crystal  space group  functional  result
Rh2ZnPdBi8  I4/mmm  PBEsol+DMFT  highest long-lived on-site d-electron moment in the paramagnetic (PM) phase 0.040 μ_B; instantaneous d-shell moment (maximum over sites) 1.125 μ_B; quasiparticle mass enhancement 1/Z 1.031
Fe7InCN  F-43m  PBEsol+DMFT  highest long-lived on-site d-electron moment in the paramagnetic (PM) phase 2.712 μ_B; instantaneous d-shell moment (maximum over sites) 2.891 μ_B